DFT results

Q: What does CAM-B3LYP give for Cs2MoF5 in P4/mmm?
A: The magnetic moment is 0.00 μB/atom.

Task: estimate the MACE-MPA-0 (machine-learned potential) result for Bi1 Mo1 N2 in R-3m, No. 166 (remark: doubtful: it relaxed to a cell whose proportions differ from the given one's by over 8%).
Answer: volume 13.3 Å³/atom

Q: What does MACE-MPA-0 (machine-learned potential) give for mu-phase Ta7Ni6 (remark: without LO-TO splitting)?
A: The highest zone-center phonon is 297 cm-1.

Task: estimate the LDA result for KTlIn2ICl3 in Pm (remark: doubtful: it includes the strain energy of another functional's geometry).
Answer: formation energy -1.13 eV/atom

Q: What does SCAN give for L10 VRh (at 3 GPa)?
A: The density of states within about 0.2 eV of the Fermi level is 1.006 states/eV per atom and the mean Fermi velocity is 4.602 10⁵ m/s.

Q: What does HSE06 give for Au4 In3 Sb2 Sn3 in R3m, No. 160 (-0.5% biaxial strain in the (0001) plane)?
A: The volume is 25.0 Å³/atom.

Q: What does PBEsol give for TiZn2Al5 in C2/m?
A: The density of states within about 0.2 eV of the Fermi level is 0.342 states/eV per atom.

Q: What does PBEsol+D3 give for Au1 La2 Li1 O2 Se2 in P-4m2, No. 115 (remark: without LO-TO splitting)?
A: The highest zone-center phonon is 459 cm-1.